HSE06 (partly with r2SCAN force constants) + T-matrix and Boltzmann transport gives Ni on C's site in 4H-SiC (space group P63mc) (4H polytype, quasi-cubic (k) C site, neutral, 1e20 defects/cm³) (remark: the same calculation in r2SCAN missed its lab check; from a small supercell, whose images affect the defect strongly) a κ_lat perpendicular to c at 300 K of 123 W/(m K) and a κL ∥ c at 300 K of 114 W/(m K).